Simulation summary

Compound	Space group	System	Theory	Calculated bandgap energy [eV]	measured
orthorhombic C₂₆H₁₈N₄Ni	Cmc2₁	-	HSE06	2.2	-
orthorhombic Mg4 S1 Se2 Te1	C222	under uniaxial strain of -1.6% in the [001] direction	HSE06	3.2	-
hexagonal ordered GaSe₀.₇₅S₀.₂₅	P6₃mc	under 3 GPa pressure	TASK	1.9	-
trigonal Hf3 Se5 Te3 Ti1	P3m1	+2.4% [11̄00] uniaxial strain, lateral dimensions fixed	rev-vdW-DF2	0.0	-
Ag3Co5	Pmm2	-	mTASK	0.0	-
tetragonal Au3 Bi1 Te4	I4/mmm	-	HSE06	0.0	-
C12H14Cl2N2O8	P-1	-	HSE06+D3	4.7	-
orthorhombic Al3 In3 P1 Sb5	Pmm2	-	HSE06	0.0	-
chalcopyrite AgGaS₂	-	(110)-plane biaxial strain: -0.8%	r2SCAN	1.6	unstrained AgGaS2 (I-42d): band gap = 2.7 eV
tetragonal Al1 Fe4 Si3	P4/mmm	-	LAK	0.0	-
rhombohedral LiH₃N₃C₃Se₃Cl	R3m	-	B3LYP	2.3	-
monoclinic Co2 V3	C2/c	-	HSEsol	0.0	-